Calculations on the complex formed by Si on the Hf site and a Cu interstitial defect (Si(Hf)–Cu(i)) in monoclinic hafnium oxide (ground-state structure at each charge state q) with r²SCAN (remark: not checked against measurements) yield a (2+/+) double donor level above the valence band of 1.78 eV, a ∂(ε(+2/+1) − E_VBM)/∂P of -3 meV/GPa and a pressure dependence of the (+2/+1) level depth below EC, d(EC − ET)/dP of 9 meV/GPa.
Calculations on a P interstitial defect (P(i)) in α-silicon nitride with G₀W₀@r2SCAN + r2SCAN relaxation energies (remark: a lower state may be missing; an unsure finite-size correction; the host's gap may be too narrow; not converged with the cell's size; not checked against measurements) yield a (3+/2+) triple donor level above the valence band of 0.96 eV.
With HSE, we obtain for amorphous Ga2O3 with one O atom replaced by N (3-fold O site, pre-defect bonds to Ga of 1.84/1.84/1.91 Å) (remark: a learned potential made the glass; not checked against measurements, and a related check on crystals missed; one site in one model; may include the glass's own relaxation) a (+/-) transition level above the valence band of 1.64 eV.
With dielectric-dependent range-separated hybrid r2SCAN, we obtain for CH_S in free-standing monolayer 1T-HfS2 (remark: such values missed their lab check) a (+/-) transition level above the valence band of 1.21 eV, a (+/-) transition level below the conduction band of 1.85 eV and a (+1/-1) charge transition level relative to the vacuum level of -6.29 eV.
Calculations on Ir on Pt's site in free-standing monolayer 1T-PtS2 with dielectric-dependent range-separated hybrid r2SCAN (remark: such values missed their lab check) yield a (+/0) donor level above the valence band of 0.27 eV, a (+/0) donor level below the conduction band of 2.89 eV, a (+1/0) charge transition level relative to the vacuum level of -6.99 eV, a (0/-) acceptor level above the valence band of 1.40 eV, a (0/-) acceptor level below the conduction band of 1.76 eV and a (0/-1) charge transition level relative to the vacuum level of -5.86 eV.
Calculations on Au on Al's site in CuAu-ordered GaAlAs2 in P-4m2 (an ordered alloy) with r2SCAN with HSE06 band edges (remark: spin-orbit coupling matters here, and is left out; less sure for a partly filled d or f shell) yield a (0/-) acceptor level above the valence band of 0.63 eV, a (0/-) acceptor level below the conduction band of 1.22 eV, a (-/2-) double acceptor level above the valence band of 1.06 eV and a (-/2-) double acceptor level below the conduction band of 0.78 eV.
With dielectric-dependent range-separated hybrid r2SCAN, we obtain for Ru substituting for W in free-standing monolayer 2H-WSe2 (remark: such values missed their lab check) a (+/0) donor level above the valence band of 0.95 eV, a (+/0) donor level below the conduction band of 1.63 eV, a (+1/0) charge transition level relative to the vacuum level of -4.82 eV, a (0/-) acceptor level above the valence band of 2.09 eV, a (0/-) acceptor level below the conduction band of 0.49 eV and a (0/-1) charge transition level relative to the vacuum level of -3.68 eV.
With DD-r2SCAN, we obtain for Cr on Al's site in α-Al2O3 in R-3c (in its lowest form at each charge) (remark: not checked against measurements) a (0/-) acceptor level above the valence band of 7.05 eV, a ∂(ε(0/-1) − E_VBM)/∂P of 28 meV/GPa and a pressure dependence of the (0/-1) level depth below EC, d(EC − ET)/dP of 22 meV/GPa.
With DD-r2SCAN, we obtain for the O self-interstitial (O(i)) in c-indium oxide (total magnetic moment 0 μB for q = +2 and 1 μB for q = +1, metastable configuration at q = +2) a (2+/+) double donor level above the valence band of 0.89 eV and a (2+/+) double donor level below the conduction band of 2.63 eV.
With r²SCAN, we obtain for the complex formed by Si on the Ga site and an O vacancy (Si(Ga)–V(O)) in monoclinic IGZO (InGaZnO4) in P2/m, monoclinic (ordered cation arrangement, at the O site with 2 Ga and 2 Zn nearest neighbours, mean distance 1.99 Å, net magnetization 1 μB in charge state +2 and 0 μB in charge state +1, metastable structure in charge state +2) (remark: one charge is never the lowest (negative U); the pair isn't bound at some charges; this method missed its lab check) a (2+/+) double donor level above the valence band of 0.70 eV and a (2+/+) double donor level below the conduction band of 1.10 eV.
Calculations on a Cl interstitial defect (Cl(i)) in β-silicon carbide with G₀W₀@r2SCAN + r2SCAN relaxation energies (remark: a lower state may be missing; not converged with the cell's size; not checked against measurements) yield a (+/0) donor level above the valence band of 2.27 eV.
With HSE, we obtain for In adatom on free-standing monolayer 2H-MoSe2 (remark: such values missed their lab check) a (+/0) donor level above the valence band of 1.39 eV, a (+/0) donor level below the conduction band of 0.59 eV and a (+1/0) charge transition level relative to the vacuum level of -4.34 eV.